Calculated properties

With HSE, we obtain for HfO2 (polar orthorhombic Pca2₁) doped with Fe on 12.5% of the cation sublattice and charge-balanced by vacancies on 3.12% of O sites (zero stress, single Hf28Fe4O62 SQS, single domain, axis 1 ∥ long axis, axis 3 ∥ P (fluorite reference)) (remark: not checked against measurements) an elastic stiffness C11 of 299 GPa, an elastic stiffness C22 of 373 GPa, an elastic stiffness C33 of 371 GPa, an elastic stiffness C23 of 121 GPa, an elastic stiffness C13 of 76 GPa and an elastic stiffness C12 of 113 GPa.
With ωB97M-V without VV10//ωB97X-D3(BJ), we obtain for gaseous Ir(MeCp)(C2H4) (name: (ethylene)(methylcyclopentadienyl)iridium) (remark: not checked against measurements) a mean static electronic polarisability of 18.7 Å³.
Calculations on a supported Sn cluster of 6 atoms on α-SiO2(101) (cristobalite) with 4.9 single SiOH/nm² (minimum-energy configuration found, non-reacted with the surface) with HSE06+D3(BJ)//r2SCAN+rVV10 (remark: the same calculation in r2SCAN+rVV10 missed its lab check) yield a cluster binding energy per atom vs. separated adatoms on the surface (positive = bound) of 2.00 eV, an E_bind per atom, free-atom reference (positive = stable) of 2.79 eV and a ΔE of fission into supported clusters of size 4 and 2 of 3.38 eV.
With HSE06-D3(BJ)//r2SCAN+rVV10, we obtain for the reaction C3H9OSi* + H2 → C3H10OSi + H* at a full inhibitor layer of (dimethylamino)trimethylsilane (bound by SiMe3(NMe2) + H* → SiC3H9* + C2H7N; 2.8 per nm²) on Cu2O(100) with 5.6 bridging OH per nm² (a model of copper's native oxide) (1.43 nm² cell) (remark: r2SCAN+rVV10 missed its lab check on layers' densities and losses; a higher saddle may lie on the way) a transition-state level, with the zero of energy at the separated reactants of 0.90 eV and a highest barrier measured from an on-path minimum of 0.64 eV.
Calculations on an O atom (bonded to C, and to Si of the surface) of intact adsorbed EtCOOH on pristine p(2×2)-reconstructed Si(100) with buckled dimers (0.85 nm⁻² coverage) with PBEsol ΔSCF on r2SCAN+rVV10 geometries (remark: not checked against measurements) yield a core-level O 1s binding-energy shift (relative to O bonded to C in gaseous EtCOOH) of -1.91 eV.
Calculations on the decomposition of surface-bound CHNH to surface-bound CNH and hydrogen adatom on Ru(0001) with r2SCAN+rVV10//rev-vdW-DF2 (remark: not checked against measurements) yield an energy change of the surface reaction, each species adsorbed on its own of -0.03 eV.
Calculations on an adlayer of atomic Sc on Sc/Si-terminated ScSi(010) (axes c < a < b) (in-plane cell area 1.16 nm²) with r2SCAN+rVV10//rev-vdW-DF2 (remark: not checked against measurements; may include the slab's own magnetism) yield an average formation energy per adsorbate at a coverage of 6.9 nm⁻², relative to bulk Sc of 0.19 eV.
Calculations on vacancy-trapped fluorine in nickel (Fm-3m, No. 225) (ferromagnetic state, F–Ni coordination number 9) with RPBE yield a shortest fluorine-nickel distance of 2.19 Å and a F–vacancy distance (vacancy on the nearest ideal Ni site) of 0.51 Å.
Calculations on a surface Hf atom (bonded to 6 O, and to F of the adsorbate; 1.9 Å below the adsorbate-free surface's top heavy atom) beside intact adsorbed SF6 on hydroxylated monoclinic HfO2 (-111) facet with 2.3 terminal OH and 2.3 μ-OH groups per nm² (0.76 nm⁻² coverage) with PBEsol ΔSCF on r2SCAN+rVV10 geometries (remark: its lab check passed, but had no case like this; less sure for a transition metal in a compound) yield an E_B(Hf 4f7/2) − E_B(substrate Hf 4f7/2) of -0.07 eV.
Calculations on the product complex of the vapor-phase ligand redistribution GeCl4 + AlH(CH3)2 → GeHCl3 + Al(CH3)2Cl (S = 0) with PBE0-D3(BJ)//ωB97X-D3(BJ) (remark: not checked against measurements) yield an enthalpy at 298 K with respect to the infinitely separated reactants of -147.7 kJ/mol.
Calculations on the [1-11] step on the (110) surface of nickel monoaluminide (Pm-3m, No. 221) (no reconstruction, monolayer-high, from the (4 3 -1) vicinal surface with 8.2 Å wide terraces) with LDA on rescaled PBEsol geometries (remark: such dipoles came out smaller than the few measured ones) yield an electric dipole moment of one repeat length of step (positive for work function change ΔΦ < 0) of 0.167 D.
With ωB97M-V//ωB97X-D3(BJ), we obtain for the vapor-phase elimination of atomic S from CrS2 to give CrS (remark: not checked against measurements; spin-contaminated) a dissociation energy at 0 K of 3.06 eV.
Calculations on the reaction Al(CH3CH(CH2)CH3)(acac)* → Al(CH3CH(CH2)CH3)* + acac* on Al/Sc-terminated Al3Sc(111) (acac: acetylacetonate) with rev-vdW-DF2 (remark: this method puts whole depositions too far uphill) yield an energy change of the surface reaction, each species adsorbed on its own of 0.13 eV.
Calculations on the model's 2 O atoms bonded to two Ga and one In in the amorphous In3GaZn2O8 in a stack of a-Al2O3 on a-In3GaZn2O8 with PBEsol on HSE06 geometries (remark: atoms' shifts narrowly missed their lab check; one small model of the interface) yield a mean initial-state O 1s core-level shift (CLS), referenced to the average BE inside the a-In3GaZn2O8 of 0.70 eV, a min ΔE_B(O 1s, initial state) relative to the amorphous In3GaZn2O8 interior mean of 0.62 eV and a maximum initial-state O 1s XPS chemical shift, measured from the mean peak position inside the amorphous In3GaZn2O8 of 0.77 eV.
Calculations on the (101) facet of Rh2Si (Pnma, No. 62) (outer planes as cut: Rh/Rh/Si/Rh at depths of 0.0/0.2/0.5/0.8 Å, axes: 5.5 × 3.9 × 7.4 Å) with r2SCAN+rVV10//rev-vdW-DF2 (remark: not checked against measurements) yield an E_surf (at mid-range chemical potentials) of 3.01 J m⁻².
With ωB97M-V/C-PCM//B3LYP-D4, we obtain for the aqueous cleavage of the Si-O bond of Si(OSiH3)(OH)2-OSiH3 (a cluster model of SiO2) by acid hydrolysis with H3O⁺ (3 further explicit waters, etchant at 1 mol/L, associative path) (remark: this method missed its lab check; probably too high, as the hydronium must stay beside the bond) an activation free energy at 25 °C (largest rise from the reactants or any earlier minimum) of 90.9 kJ/mol and a log10 of the reaction rate per bond in 1/s from the Eyring equation at 25 °C with 1 M etchant of -3.1.
Calculations on a free-standing (111) film of 5 cation layers cut from monoclinic (P21/c) ZrO2 (with 4 HF taken up on each face per 49 Å² cell) with r2SCAN+rVV10 (remark: not checked against measurements) yield a mean H2O–cation bond distance for surface H2O with 1 cation neighbour of 2.20 Å and a mean QTAIM charge of surface H2O with 1 nearest-neighbour cation of 0.05 e.
Calculations on an isolated pair of neutral Sc and Zn atoms (lowest electronic state found, spin-unrestricted) with scalar-relativistic ωB97M-V (remark: unlike r2SCAN's) yield a net number of unpaired electrons at 0.45 Å of 1, a net number of unpaired electrons at 2.4 Å of 1 and a net number of unpaired electrons at 2.6 Å of 1.
Calculations on a 4-atom Al cluster on bare θ-TaN(0001), ending in Ta (lowest form found, unreacted with the surface) with r2SCAN+rVV10 (remark: this method missed its lab check; a larger cell may hold a lower, longer shape; the program warned about an electronic state; the slab's magnetism may be an artefact) yield a cluster binding energy per atom vs. separated adatoms on the surface (positive = bound) of 0.32 eV, an E_detach (one atom to an isolated adatom) of 0.36 eV, an E_form per atom (vs. bulk metal) of -0.76 eV, an E_bind per atom, free-atom reference (positive = stable) of 4.50 eV and a ΔE of fission into supported clusters of size 2 and 2 of 1.01 eV.
Calculations on an O atom (bonded to 1 In and 2 Ga; 3.72 Å from the defect) at interstitial H (charge -1; as a hydroxyl; nearest metals Zn at 2.5 Å, In at 2.5 Å, In at 2.6 Å, Zn at 2.6 Å and In at 3.6 Å) in InGaZnO4 (amorphous, low density, 5.24 g/cm³) with r²SCAN (remark: not checked against measurements; a learned potential made the glass; metals trap two of the electrons, and in HSE06 such forms are almost never as stable as charge +1; includes a lasting rearrangement of the glass; without the cell's charged background, about 0.2 eV higher per unit of positive charge; with the core hole its sign may differ) yield an O 1s XPS binding energy shift (initial-state approximation) referenced to the mean of all O sites in the defect-free film of -0.49 eV and an initial-state O 1s core-level binding energy shift relative to the same atom in the defect-free structure of 0.11 eV.
Calculations on a Si dangling bond (backed by three Si, a model of the Pb1 centre) near the interface of Si(001) surface covered with Si4O5N2 (1.0 Å into the Si from interface 2, total charge 0, reaction: among the atoms of Si-F + H2O, a step that breaks Si-F and Si-O and forms Si-O and Si-F) with RPBE (remark: one path at one site in one model; a more direct path may be much lower; not checked against measurements) yield a transition-state energy relative to the isolated neutral passivated site and gas-phase H2O of 2.81 eV.
With HISS, we obtain for a silicon-site vacancy (V_Si) in disilicon dinitride oxide (Cmc21, No. 36) (N↑ − N↓ equivalent to 1 μB at q = +1 and 0 μB at q = 0) (remark: this method missed its lab check) a (+/0) defect level above the top of the valence band of 1.71 eV and a (+/0) defect level below the bottom of the conduction band of 5.72 eV.
Calculations on Hf(NO3)4 adsorbed on clean TiN(100) (1.16 nm² periodic slab, gas held at 10 Pa) with transition-state theory on r2SCAN+rVV10 (remark: not checked against measurements; a lower, reacted state exists; the adsorbed molecule has a nearly broken bond) yield a log₁₀ of the equilibrium fractional surface coverage of the undissociated molecule at 250 °C, reactions excluded of 0.0.
With scalar-relativistic r2SCAN, we obtain for an isolated pair of neutral Al and Cr atoms (lowest electronic state found) a HOMO energy at 1.6 Å of -3.55 eV, a HOMO energy at 1.8 Å of -3.94 eV, a HOMO energy at 2 Å of -3.63 eV, a HOMO energy at 2.2 Å of -3.43 eV and a HOMO energy at 2.4 Å of -3.65 eV.